crystal, symmetry, functional, formation energy per atom [eV atom⁻¹]
Ca3NF3, Pm-3m, PBEsol, -2.89
InGa3Al3As7, R3m, PET-OMAD-S (machine-learned potential), -0.33